DFT results

Crystal  Case  Method  Remark  W Bader charge (ground state) [e]  q_Bader(W) with the core hole (hole charge included) [e]  Range of initial-state W 4f7/2 core-level shifts among like atoms (max − min) [eV]
bare W(110)  surface W atom (bonded to H and 10 W, and to C of the adsorbate; level with the adsorbate-free surface's top heavy atom; one of 2 alike) beside intact adsorbed (2,4-dimethylpentadienyl)(ethylcyclopentadienyl)ruthenium, coverage 0.88 per nm²  r2SCAN on r2SCAN+rVV10 geometries  partly dissociated, with a bond stretched by over 18%  0.11  -0.47  0.10